crystal	case	functional	remark	result
gas-phase ligand exchange Ga(CH3)3 + Al(N(CH3)2)3 → Ga(N(CH3)2)(CH3)2 + Al(N(CH3)2)2(CH3)	-	PBE0-D3(BJ)//ωB97X-D3(BJ)	not checked against measurements	ΔH of reaction at 298 K 11.9 kJ/mol
gas-phase reaction Ti(NH₂)₂I₂ + NH₃ → Ti(NH₂)₃I + HI	-	CCSD(T)//ωB97X-D3(BJ)	the same calculation in ωB97M-V missed its lab check on transition metals' reaction enthalpies	ΔH of reaction at 298 K 69.5 kJ/mol
gas-phase reaction SiH(CH₃)₂(OH) + H₂O → SiH(CH₃)(OH)₂ + CH₄	-	CCSD(T)//ωB97X-D3(BJ)	-	ΔH of reaction at 298 K -113.7 kJ/mol
the gas-phase abstraction WOCl4 + GeH3 → WOCl3 + GeH3Cl	-	PBE0-D3(BJ)//ωB97X-D3(BJ)	the same calculation in ωB97M-V missed its lab check on transition metals' reaction enthalpies; strong spin-orbit coupling is left out	ΔH of reaction at 298 K -118.8 kJ/mol
gas-phase reaction Pt(CH₃)(NH₂)(CO)₂ + NH₃ → Pt(NH₂)₂(CO)₂ + CH₄	-	ωB97M-V//ωB97X-D3(BJ)	this method missed its lab check on transition metals' reaction enthalpies	ΔH of reaction at 298 K 6.7 kJ/mol; Gibbs free energy change for the reaction at 100 °C and 1 bar 13.9 kJ/mol; Gibbs free energy change for the reaction at 200 °C and 1 bar 15.5 kJ/mol; Gibbs free energy change for the reaction at 300 °C and 1 bar 17.1 kJ/mol; Gibbs free energy change for the reaction at 400 °C and 1 bar 18.7 kJ/mol
the gas-phase abstraction Rh(EtCp)(cod) + CH3 → Rh(cyclo[C(CH2CH2)CHCHCHCH])(cod) + CH4	cod: 1,5-cyclooctadiene	PW6B95-D3(BJ)//ωB97X-D3(BJ)	the same calculation in ωB97M-V missed its lab check on transition metals' reaction enthalpies	ΔH of reaction at 298 K -18.2 kJ/mol
the gas-phase protolysis MoO2Br2 + CH3C(O)OH → MoO2(CH3C(O)O)Br + HBr	-	CCSD(T)//ωB97X-D3(BJ)	the same calculation in ωB97M-V missed its lab check on transition metals' reaction enthalpies	ΔH of reaction at 298 K 9.3 kJ/mol
gas-phase ligand exchange Cu(dmap)2 + AlCl3 → Cu(dmap)Cl + Al(dmap)Cl2	dmap: 1-dimethylamino-2-propoxide	PW6B95-D3(BJ)//ωB97X-D3(BJ)	not checked against measurements	ΔH of reaction at 298 K -128.0 kJ/mol
gas-phase reaction CuO → Cu + O	-	CCSD(T)//PBE0-D3(BJ)	not checked against measurements; a large T1 diagnostic; the program warned about an electronic state	molar reaction enthalpy at 298 K 274.1 kJ/mol
the gas-phase abstraction Ti(N(CH3)2)2Cl2 + CH3 → Ti(N(CH3)2)2Cl + CH3Cl	-	PBE0-D3(BJ)//ωB97X-D3(BJ)	the same calculation in ωB97M-V missed its lab check on transition metals' reaction enthalpies	ΔH of reaction at 298 K 80.5 kJ/mol
gas-phase reaction NbH₃Cl₂ + H₂ → NbH₄Cl + HCl	-	PBE0-D3(BJ)//ωB97X-D3(BJ)	the same calculation in ωB97M-V missed its lab check on transition metals' reaction enthalpies	ΔH of reaction at 298 K 198.8 kJ/mol
gas-phase reaction AlH(CH₃)₂ + CH₃SH → Al(CH₃S)(CH₃)₂ + H₂	-	PW6B95-D3(BJ)//ωB97X-D3(BJ)	-	ΔH of reaction at 298 K -101.8 kJ/mol
ligand-exchange pathway from Al(CH₃)₂Cl + TiCl₄ to Al(CH₃)Cl₂ + Ti(CH₃)Cl₃ in the gas phase	-	PBE0-D3(BJ)//ωB97X-D3(BJ)	not checked against measurements	ΔH of reaction at 298 K 1.3 kJ/mol
ligand-exchange pathway from RuOF₄ + Al(C₂H₅)₃ to RuO(C₂H₅)F₃ + Al(C₂H₅)₂F in the gas phase	-	CCSD(T)//ωB97X-D3(BJ)	not checked against measurements	ΔH of reaction at 298 K -283.9 kJ/mol
gas-phase abstraction Ru(MeCp)2 + H → Ru(cyclo[C(CH2)CHCHCHCH])(MeCp) + H2	-	PBE0-D3(BJ)//ωB97X-D3(BJ)	the same calculation in ωB97M-V missed its lab check on transition metals' reaction enthalpies	ΔH of reaction at 298 K -41.1 kJ/mol
ligand-exchange pathway from TaH(CH₃)₃Cl + AlH₃ to TaH₂(CH₃)₃ + AlH₂Cl in the gas phase	-	CCSD(T)//ωB97X-D3(BJ)	not checked against measurements	ΔH of reaction at 298 K 20.0 kJ/mol
gas-phase protolytic ligand exchange between MoBr₄ and (CH₃)₂NNH₂ forming Mo(CH₃N(CH₃)NH)Br₃ and HBr	-	PW6B95-D3(BJ)//ωB97X-D3(BJ)	the same calculation in ωB97M-V missed its lab check on transition metals' reaction enthalpies	ΔH of reaction at 298 K -12.0 kJ/mol
gas-phase reaction ScCl₃ + PH₃ → Sc(PH₂)Cl₂ + HCl	-	ωB97M-V//ωB97X-D3(BJ)	this method missed its lab check on transition metals' reaction enthalpies	ΔH of reaction at 298 K 156.7 kJ/mol; Gibbs free energy change for the reaction at 100 °C and 1 bar 149.1 kJ/mol; Gibbs free energy change for the reaction at 200 °C and 1 bar 147.0 kJ/mol; Gibbs free energy change for the reaction at 300 °C and 1 bar 144.7 kJ/mol; Gibbs free energy change for the reaction at 400 °C and 1 bar 142.3 kJ/mol
gas-phase oxidative addition Ir(EtCp)(CO) + SiH2Cl2 → IrH(SiHCl2)(EtCp)(CO)	-	PW6B95-D3(BJ)//ωB97X-D3(BJ)	the same calculation in ωB97M-V missed its lab check on transition metals' reaction enthalpies; strong spin-orbit coupling is left out	ΔH of reaction at 298 K -317.2 kJ/mol
gas-phase reaction SiH(CH₃)₃ + CH₃CH₂OH → Si(CH₃)₃(OCH₂CH₃) + H₂	-	r2SCAN-D4//ωB97X-D3(BJ)	-	ΔH of reaction at 298 K -102.5 kJ/mol
insertion CoCl₂(g) + SiCl₂(g) → Co(SiCl₃)Cl(g)	-	PBE0-D3(BJ)//ωB97X-D3(BJ)	the same calculation in ωB97M-V missed its lab check on transition metals' reaction enthalpies; a ground state's spin is unsure	ΔH of reaction at 298 K -113.7 kJ/mol
the gas-phase ligand exchange Ir(acac)3 + BH3 → IrH(acac)2 + BH2OC(CH3)(CHC(CH3)(O))	acac: acetylacetonate	r2SCAN-D4//ωB97X-D3(BJ)	not checked against measurements	ΔH of reaction at 298 K -93.9 kJ/mol
gas-phase silylation Ti(CH3)2Cp2 + SiH4 → Ti(SiH3)(CH3)2Cp + CpH	-	PW6B95-D3(BJ)//ωB97X-D3(BJ)	not checked against measurements	ΔH of reaction at 298 K 178.2 kJ/mol
the gas-phase protolysis W(OH)3F3 + H2O → W(OH)4F2 + HF	-	r2SCAN-D4//ωB97X-D3(BJ)	the same calculation in ωB97M-V missed its lab check on transition metals' reaction enthalpies	ΔH of reaction at 298 K 35.5 kJ/mol